| Crystal | System | Theory | Remark | Lowest non-acoustic phonon frequency at the gamma point (40-atom cell, LO-TO splitting omitted) [1/cm] | Highest optical phonon frequency at q = 0 (40-atom cell, no non-analytical correction) [1/cm] |
|---|---|---|---|---|---|
| perovskite BaTiO₃ with 2 Ba replaced by La and 2 Ti by Ga in a supercell of 8 formula units | stress-free monoclinic Cm structure, one SQS configuration | GGA-PBEsol | not checked against measurements | 65 | 782 |
| perovskite SrZrO₃ with 1 Zr replaced by Ga and 1 O by F in a supercell of 8 formula units | space group P1, fully optimized lattice, most stable atomic arrangement found | GGA-PBEsol | not checked against measurements | 69 | 784 |